Calculated properties

Task: estimate the HSE06 result for KYSeS (C2/m, #12) (remark: doubtful: it includes the strain energy of another functional's geometry).
Answer: enthalpy of mixing ΔH_mix from the P-3m1 end members KYS2 and KYSe2 6.969 meV per atom